{"formula": "Mo-site P substitution at the coincidence interface joining tetragonal MoSi2(110) to Ru(0001)", "case": "energetically preferred site, coverage of one solute per 1.24 nm², surface cells matched 7:19, misorientation 4.2°, Ru in-plane strains 1.6% and 1.3%", "xc": "r2SCAN", "remark": "an idealized interface, with no sites tried inside the Ru", "shortest P-Si distance from the solute [Å]": 2.40, "shortest P-Ru distance from the solute [Å]": 2.52, "shortest P-Mo distance from the solute [Å]": 2.61, "Bader charge of the P solute [e]": -1.07, "Voronoi volume of the P solute [Å³]": 14.4}